Simulation summary

r²SCAN on r²SCAN+rVV10 geometries gives a surface Si atom (bonded to 4 O, and to F of the adsorbate; 1.5 Å below the adsorbate-free surface's top heavy atom) beside intact adsorbed XeF2 on amorphous SiO2 after drying, with 1.4 free OH/nm² and exposed, strained Si centers (surface coverage 0.69 nm⁻²) (remark: one small patch, and a learned potential made the glass; the surface is metastable, as it has a lower form; at best metastable, as a reacted form is lower) a ground-state q_Bader(Si) of 3.23 e and a final-state Bader charge of Si, including the core-hole charge of 3.37 e.
r²SCAN on r²SCAN+rVV10 geometries predicts that a surface Si atom (bonded to Cl and 3 Si; 1.9 Å below the adsorbate-free surface's top heavy atom; one of 2 alike) beside reacted GaEt3 (split into C4H10ClGa (with Cl from the slab, with no bond to the surface) and C2H5 (on Si)) on Cl-terminated Si(100)-(2×1) (one Cl per dimer atom) (surface coverage 0.85 nm⁻²) (remark: other products may be lower) has a ground-state q_Bader(Si) of 0.67 e and a final-state Bader charge of Si, including the core-hole charge of -0.50 e.